formula & space group & system & method & hole mass (harmonic mean over directions) [m_e] \\
\hline
Sr10N4SeS3 & P1 & (010) plane strained biaxially by -1% & MS0 & 2.116 \\